Crystal; Case; Theory; Remark; Result
aqueous species In(C₂H₃N₃)(H₂O)₅³⁺; "octahedral, singlet, ligand bound by 1 ring N, protonated at ring N; ligand, in any protonation state: 1,2,4-triazole"; B3LYP-D4/C-PCM with no outer waters; -; "distance from the most positive H to its bonded O atom 0.974 Å; zero-point vibrational energy 490.2 kJ mol⁻¹; CN_In 6"
amorphous Ga-Zn mixed oxide with a molar Ga-to-Zn ratio of 5:1; "H atom (of a hydroxyl; nearest O at 0.977 and 2.08 Å; its O has Ga at 1.95 Å (which has 4 O), Ga at 1.99 Å (5 O)) at interstitial H (charge +1; as a hydroxyl; nearest metals Ga at 2.5 Å, Ga at 2.5 Å, Zn at 2.6 Å, Zn at 2.9 Å and Ga at 3.1 Å)"; LAK on r2SCAN geometries; "such values missed their lab check, which had only other elements; a learned potential made the glass"; "nuclear quadrupole coupling constant C_Q of ²H 0.260 MHz; asymmetry parameter of the nuclear quadrupole interaction 0.04"